Calculated properties

Within MACE-MPA-0 (machine-learned potential), TaCo5Al4 (space group P4/mmm) is found to have a ΔEf of -0.5 eV per atom.